Computed values

* trigonal Eu1 Fe1 O6 Te1 (P-31c, No. 163): r2SCAN+U volume 12.9 Å³ per atom
* orthorhombic Bi2 Mo1 O8 Pa1 (Cmmm, No. 65): r2SCAN meta-GGA Mo spin moment magnitude (with SOC) 0.43 μB
* monoclinic Ag1 F4 Sc1 (P2_1/c, No. 14): r2SCAN meta-GGA r²SCAN energy gap without spin-orbit interaction 2.74 eV
* La2PdAl6Si4 (R-3m): r2SCAN meta-GGA mean Bader atomic volume of lanthanum 23.2 Å³, mean Bader atomic volume of palladium 35.2 Å³, mean Bader atomic volume of aluminum 8.7 Å³, mean Bader atomic volume of silicon 33.8 Å³
* orthorhombic As1 Fe2 N1 Y1 (Cmcm, No. 63): r2SCAN meta-GGA DOS at the Fermi level 0.27 per eV per atom
* Cu8Ga2Al (C2/m): r2SCAN meta-GGA stiffness matrix element C46 -3.7 GPa
* C7H5ClN4 (P-1): r2SCAN+rVV10 3p orbital population per Cl atom (occupied states) 5.1, barycentre of the filled part of the Cl 3p band referenced to the valence band edge E_v -3.17 eV
* monoclinic C1 Sc1 Zr1 (C2/m, No. 12): r2SCAN meta-GGA mean Bader atomic volume of scandium 12.7 Å³, mean Bader atomic volume of zirconium 22.7 Å³, mean Bader atomic volume of carbon 16.9 Å³